* NaLi4Mg4Zn6Al5Te20 (I-4): r2SCAN net magnetic moment μ 0.00 μ_B/atom
* CdZn3In2Al2As4S4 (P1): LDA net magnetic moment μ 0.00 μ_B/atom
* CsTlZrF8 (C2/c): HSE06 net magnetic moment μ 0.00 μ_B/atom
* BaTa10S4 (P4/mmm): r2SCAN net magnetic moment μ 0.00 μ_B/atom